Simulation summary

At the PBEsol level, BaPaO3 in Pm-3m shows an elastic modulus C<sub>44</sub> of 5.65 GPa and a Poisson's ratio (Voigt–Reuss–Hill average) of 0.418.
According to rVV10, WHf<sub>3</sub>Se<sub>5</sub>Te<sub>3</sub> in P3m1 has a volume of 26.5 Å^3/atom.
At the PBE level, Ru<sub>5</sub>Pt in P-6m2 (+1.5% biaxial (0001) strain at constant perpendicular cell length) shows a density of electronic states g(E) within roughly 0.2 eV on either side of the Fermi level of 1.004 states/eV per atom, an E<sub>strain</sub> of 13.26 meV atom⁻¹ and a direction-averaged in-plane stress σ<sub>ip</sub> (positive for tension) of 9.709 GPa.
According to r²SCAN, Ag<sub>3</sub>Fe<sub>2</sub>VO<sub>6</sub> in C2/m has a net magnetic moment μ of 0.00 Bohr magnetons per atom.
According to mBJ, thortveitite-type Cd<sub>2</sub>As<sub>2</sub>O<sub>7</sub> has a theoretical direct gap E<sub>g</sub>,dir of 4.228 eV.
According to PBE+rVV10L, TiO2 in Fm-3m (on the lattice of HfO2) has a theoretical E<sub>g</sub> of 0.97 eV. Experimentally, unstrained TiO2 (anatase, I41/amd) has a band gap of 3.2 eV (bulk value).
At the PBEsol level, Si<sub>3</sub>Ge<sub>3</sub>N<sub>8</sub> in R3 (+4.5% uniaxial deformation along [0001], cell otherwise fixed) shows an average electron effective mass of 0.30 mₑ.
According to PBE, La<sub>2</sub>CrO<sub>6</sub> in I-42m (remark: doubtful) has an average electron effective mass of 1.57 mₑ.
At the PBE level, HfZr<sub>2</sub>TiO<sub>8</sub> in I-42m (uniaxial [001] strain of -0.8%) shows a harmonic mean of the directional hole effective masses of 1.704 mₑ, an E<sub>strain</sub> of 0.633 meV atom⁻¹ and a uniaxial stress σ (positive in tension) of -2.074 GPa.
According to PBE, AlBNP in P3m1 (-3% biaxial strain in the (0001) plane) (remark: doubtful) has an ε(0) of 10.0.
At the PBE level, Ag<sub>2</sub>PtGa in F-43m shows a density of 12.11 g/cm^3, a mean nearest-neighbor separation of 2.776 angstrom, a lattice parameter a of 6.412 angstrom and an average distance from the Ag site to its 8 nearest neighbors of 2.776 angstrom.
According to PBE, SrCaTiSnO<sub>6</sub> in I-4 (-1.5% biaxial (100) strain at constant perpendicular cell length) (remark: doubtful) has a harmonic mean of the directional hole effective masses of 2.161 mₑ.
According to r²SCAN, EuIn<sub>2</sub>SiGe in I4mm has a net magnetic moment μ of 1.40 Bohr magnetons per atom.
According to PBE, hexagonal MgB<sub>2</sub> has a lattice parameter a of 3.076 angstrom, a c-axis lattice parameter of 3.514 angstrom, a density of 2.649 g/cm^3, a mean nearest-neighbor separation of 2.017 angstrom, a smallest first-neighbour distance of magnesium of 2.498 angstrom and a maximum distance from Mg to its first-shell neighbors of 2.498 angstrom. In the lab, MgB2 (P6/mmm) shows a = 3.086, c = 3.522 Å (hexagonal) and a density of 2.63 g/cm³ (hexagonal, theoretical density).
At the revTPSS level, HfWTe<sub>8</sub> in P422 shows a density of electronic states g(E) within roughly 0.2 eV on either side of the Fermi level of 0.296 states/eV per atom.
According to PBE+U, Cs<sub>2</sub>KMn<sub>2</sub>O<sub>4</sub> in Cmcm has a lattice parameter a of 6.450 angstrom, a length of lattice vector b of 11.13 angstrom and a c-axis lattice parameter of 11.13 angstrom.